Compound	Symmetry	Functional	Remark	ΔHf [eV per atom]	measured
Ba2CaSiO5	P-42m	DFT (r2SCAN)	-	-3.1	-
Sc3Pd2Zn3	P-62m	r2SCAN+SOC	-	-0.6	-
Ag2Ru5	I4/mmm	hybrid DFT (HSE06)	-	0.3	-
La2P	Pnnm	DFT (r2SCAN)	-	-1.1	-
In4GaSb5	Imm2	PET-OMAD-S+D3(BJ) (machine-learned potential)	-	0.0	-
Ag3AsO4	P-43n	DFT (r2SCAN)	-	-0.8	formation enthalpy = -634 kJ/mol (cubic, 298 K)
KAgO2	C2/c	hybrid DFT (HSE06)	-	-0.5	-
In4Al3N7	R3m	DFT (r2SCAN)	doubtful: two programs disagree under PBEsol	-0.6	-
CaLa2Mg	P4mm	hybrid DFT (HSE06)	doubtful: it includes the strain energy of another functional's geometry	0.0	-
lanthanum arsenate	I41/amd	MACE-MPA-0+D3(BJ) (machine-learned potential)	-	-2.6	LaAsO4 (P21/c): formation enthalpy = -1556.9 kJ/mol (298 K)
Cu2GaAlS2Se2	C2	MACE-MPA-0 (machine-learned potential)	-	-0.6	-
Hg2SnSiAs4	I-4	r2SCAN+D3(BJ)-ATM	-	0.0	-
CaCuBN	P4/nmm	DFT-LDA	-	-0.8	-
MgHgZnSe3	P3m1	DFT (r2SCAN)	-	-0.8	-
Ge3Si	P3m1	hybrid DFT (HSE06)	doubtful: it includes the strain energy of another functional's geometry	0.0	-
TaMo2	P4/mmm	hybrid DFT (HSE06)	doubtful: it includes the strain energy of another functional's geometry	-0.2	-